DFT results

[DFT-r2SCAN] Cu2Ni3Sc (Cmmm, No. 65), (1 0 0) surface, no spin: surface energy σ = 1.91 J/m²
[DFT-r2SCAN] Ti4P3 (I-43d, No. 220), (1 0 0) surface: surface energy σ = 1.55 J/m²
[DFT-r2SCAN] Ni2AlSi (P63/mmc), (0001) surface, no spin: surface energy σ = 1.83 J/m²
[DFT-r2SCAN] NbScN (P4/nmm, No. 129), (0 0 1) surface: surface energy σ = 1.65 J/m²
[DFT-r2SCAN] Tl3Pd5 (Pbcm, No. 57), (1 0 0) surface: surface energy σ = 0.89 J/m²
[DFT-r2SCAN] Tl2Ge2O7 (Fd-3m, No. 227), (3 1 1) surface (remark: may be polar): surface energy σ = 1.30 J/m²
[DFT-r2SCAN] GaBa3N3 (Cmcm, No. 63), (0 0 1) surface: surface energy σ = 0.45 J/m²
[DFT-r2SCAN] GaRh2Mg (Fm-3m, No. 225), (3 3 1) surface: surface energy σ = 2.00 J/m²
[DFT-r2SCAN] Al2IrLi (Fm-3m, No. 225), (1 1 1) surface: surface energy σ = 1.35 J/m²
[DFT-r2SCAN] VFe3B4 (Pmm2), (112) surface: surface energy σ = 2.75 J/m²
[DFT-r2SCAN] TlAgCd2Se2S2 (Fmm2), (100) surface: surface energy σ = 0.36 J/m²
[DFT-r2SCAN] Rb2PtH4 (P42/mnm), (101) surface: surface energy σ = 0.16 J/m²
[DFT-r2SCAN] LaCo2Al9 (I41/amd), (210) surface, no spin: surface energy σ = 1.28 J/m²
[r2SCAN+rVV10] SnAgBaLiS4 (I-4, No. 82), (1 0 1) surface: surface energy σ = 0.64 J/m²
[DFT-r2SCAN] MoNbTiN3 (R3c, No. 161), (10-14) surface: surface energy σ = 2.65 J/m²
[r2SCAN+rVV10] Bi4HfBa4 (P-43n, No. 218), (2 1 0) surface (remark: may be polar): surface energy σ = 0.66 J/m²